Computed values

At the DFT (LDA) level, a (010)-oriented surface of Sn2Ag4Ba3 (C2/m, no. 12) (9.6 Å slab) shows a WF of 3.0 eV.